Q: What does r2SCAN give for orthorhombic dimolybdenum carbide (Mo$_{2}$C) (Pbcn, no. 60) (ζ-Fe$_{2}$N-type, axis choice a < c < b, pulled along [010] under uniaxial-stress conditions)?
A: The distance between the Mo-C neighbours that the load stretches most (at 0% tensile strain) is 2.104 Å, the distance between the Mo-C neighbours that the load stretches most (at 1% tensile strain) is 2.110 Å, the distance between the Mo-C neighbours that the load stretches most (at 2.5% tensile strain) is 2.119 Å, the distance between the Mo-C neighbours that the load stretches most (at 5% tensile strain) is 2.137 Å, the distance between the Mo-C neighbours that the load stretches most (at 7.5% tensile strain) is 2.155 Å and the distance between the Mo-C neighbours that the load stretches most (at 10% tensile strain) is 2.176 Å.